{"compound": "(010)-oriented scandium(III) telluride surface", "space_group": "Immm", "system": "t_film = 8.7 Å", "method": "DFT-PBEsol", "theoretical E_g (direct) [eV]": 0.503}
{"compound": "Tl2O6BrCl", "space_group": "R3m", "method": "BEEF-vdW", "electron effective mass [m_0]": 0.91}
{"compound": "Mg2Cd4S3Se3", "space_group": "P3m1", "system": "neutral Se-site vacancy (V_Se) (next to 3 Cd and 1 Mg), calculated in a cell of 48 atoms", "method": "M06-SX", "theoretical largest energy gap near the Fermi level [eV]": 1.728, "theoretical energy gap between occupied and unoccupied states [eV]": 1.728}
{"compound": "Na5LaW4O16", "space_group": "I41/a", "method": "DFT-PBEsol", "theoretical largest energy gap near the Fermi level [eV]": 4.711, "theoretical energy gap between occupied and unoccupied states [eV]": 4.711}
{"compound": "CdI2-type tin(IV) selenide", "system": "Hf-for-Sn substitution (Hf_Sn), 5.56% Hf substitution", "method": "HSE06+D3", "cell parameter a [angstrom]": 3.813, "lattice constant c [angstrom]": 6.338, "mean distance between the dopant and its 6 nearest neighbours [angstrom]": 2.687, "ΔV_atom/V_atom [%]": -0.029}
{"compound": "YMnGe", "system": "slab cut parallel to the (001) plane, roughly 14 angstroms thick, using the ordered phase's crystallographic axes, outermost yttrium atoms replaced by gallium", "method": "DFT-r2SCAN", "net magnetic moment μ [μB/atom]": 1.16}
{"compound": "SnTeS4", "system": "neutral Sn-site vacancy (V_Sn) in a sheet, calculated in a cell of 36 atoms", "method": "HLE16", "ionization potential (IP) [eV]": 7.81}
{"compound": "CaScSb", "space_group": "I4/mmm", "method": "DFT-r2SCAN", "D(E) averaged from about 0.2 eV below to about 0.2 eV above E_F [states/eV per atom]": 1.030}